GeP₃(10-11) (space group #166), 5.1 Å slab | PBEsol | avg. NN distance rNN: 2.268 angstrom | film thickness (nucleus to nucleus): 2.824 angstrom | shortest interatomic distance d_min: 2.206 angstrom
PbSnI₄ (space group #10) | PBEsol+D3 | conduction-band effective mass: 0.30 mₑ
WMoO6 (space group Amm2), sheet, 1 layer | revPBE (remark: doubtful: the gap is so narrow that the bands may be crossed or inverted) | theoretical energy band gap: 0.07 eV
Cu2Sb-type MnAlGe(100) (space group #129), 3.8 Å slab | LDA | density of electronic states g(E) within roughly 0.2 eV on either side of the Fermi level: 0.865 states/eV per atom | spin polarisation of the electronic states near the Fermi level: -52.27 % | maximum local spin moment: 3.348 μ_B
SnSi₃C₄ (space group #160), at a (111) biaxial strain of -0.5%, indices referred to the ordered structure's axes | PBE | theoretical max. energy gap near EF: 1.741 eV | theoretical energy separation between the highest filled and lowest empty states: 1.741 eV
TiAgAl₂(110) (space group #123), 6.1 Å slab | PBEsol | surface energy γ: 1.56 J m⁻²
Na₂Cd₃Se₄ (space group #215) | PBEsol | formation energy per atom: -0.67 eV/atom
fergusonite LuTaO₄(010) (space group #15), 10.9 Å slab | PBE | VBM depth below vacuum: 7.16 eV
Sr₂NI(11-20) (space group #166), 5.9 Å slab | PBEsol+D3(BJ) | electron affinity χ: 1.83 eV
Al₂PAs (space group #31), neutral H interstitial (Hᵢ), simulation box of 32 atoms | PBE (remark: doubtful) | total magnetization of the cell: 0.000 μ_B | maximum local spin moment: 0.000 μ_B
Mo₃B₂(100) (space group #127), 9.0 Å slab | PBE | surface energy γ: 3.03 J m⁻²
InGaS₃(110) (space group #12), 11.0 Å slab | WC (remark: doubtful: it includes the strain energy of another functional's geometry) | surface energy γ: 0.63 J m⁻²
Ga₃Al₃As₂P₄ (space group #8) | GFN1-xTB (tight binding) | VRH shear modulus G: 34.41 GPa | Young's modulus (Voigt–Reuss–Hill average): 87.30 GPa | maximum zone-centre vibrational frequency of the computational cell: 398.7 cm^-1 | mixing energy relative to GaAlAs₂ and GaAlP₂ in the P1 structure: -20.31 meV atom⁻¹ | Poisson's ratio from the Hill-averaged bulk and shear moduli: 0.269 | Vickers hardness (empirical model): 5.196 GPa
LaCu2Ni3 (space group P6/mmm) | optB86b-vdW | density of electronic states g(E) within roughly 0.4 eV on either side of the Fermi level: 0.640 states/eV per atom | mixing energy relative to LaNi₅ and LaCu₅ in the P6/mmm structure: -33.60 meV atom⁻¹
YAl2N3 (space group P-3m1), neutral Y vacancy, 24-atom cell, from the pure elements | LDA (remark: doubtful: it includes the strain energy of another functional's geometry) | formation energy: 7.36 eV
IrCoCdSi(110) (space group #99), 4.0 Å slab | PBEsol | avg. NN distance rNN: 2.401 angstrom | film thickness (nucleus to nucleus): 2.316 angstrom | shortest interatomic distance d_min: 2.294 angstrom